First-principles data

We ran r²SCAN ΔSCF on r²SCAN+rVV10 geometries on a surface Ru atom (bonded to 6 Al and 4 Ru, and to O of the adsorbate; 0.1 Å above the adsorbate-free surface's top heavy atom; one of 2 alike) beside reacted W(CO)6 (split into C4O4W (on Al and Ru) and 2 × CO (on Ru)) on bare RuAl(110) (coverage 1.00 per nm²) (remark: its lab check passed, but had no case like this; other products may be lower) and found that its Ru 3d5/2 CLS relative to the substrate component is 0.01 eV, its initial-state contribution to the Ru 3d5/2 core-level shift relative to the substrate peak is 0.09 eV and its Ru 3d5/2 final-state shift vs. the substrate line is -0.08 eV.